With HISS, we obtain for a missing oxygen atom with 2 added hydrogen atoms near the monolayer-MoS2/amorphous-SiO2 interface (1.8 Å into the a-SiO2 from interface 1) (remark: one site in one model; shallow levels aren't counted) a most stable charge state from VBM to CBM of ML MoS2 of 0.00 e.